Q: What does DFT (PBE) give for SrMgI4 in No. 166?
A: The formation energy is -1.3 eV/atom.

Task: estimate the PBEsol+D3(BJ) result for In2GaAsSb2 in No. 44 (remark: doubtful: it includes the strain energy of another functional's geometry).
Answer: formation energy 0.0 eV/atom

Q: What does DFT (PBEsol) give for Co2ZnSn in No. 123 (spins ferromagnetic)?
A: The density of states within about 0.4 eV of the Fermi level is 0.695 states/eV per atom, the spin polarisation near the Fermi level is 0.63 % and the largest spin moment on one atom is 0.204 μB.

Task: estimate the r2SCAN meta-GGA result for ordered PdTeSe0.5S0.5 in No. 6.
Answer: volume 22 Å³/atom